DFT results

- Si(110) surface with Cl termination, reaction H(g) + Cl* → HCl(g) (abstraction by a radical) at a surface Si atom, 1.25 nm² cell: rev-vdW-DF2//r2SCAN+rVV10 (remark: not checked against measurements; includes the strain of a crowded layer) E_ads of the unreacted molecule (negative = bound) -0.08 eV, net reaction energy including product desorption, from separated reactants to separated products -1.09 eV, reaction energy excluding product desorption (separated reactants to adsorbed products) -1.30 eV, energy needed to release the adsorbed product into the gas phase 0.22 eV
- α-cristobalite SiO2(101) terminated by 4.9 non-geminal single silanol groups per nm², reaction O-SiCl3* + NH3 → O-SiCl2(NH2)* + HCl (co-reactant's ligand exchange; following O-H* + SiCl4 → O-SiCl3* + HCl; the grafted Si is bonded to one O of the surface), 1.63 nm² cell: ωB97M-V//r2SCAN+rVV10 with a CCSD(T) cluster correction (remark: not checked against measurements; that state lies past the path's highest saddle) E_ads of the unreacted molecule (negative = bound) -0.61 eV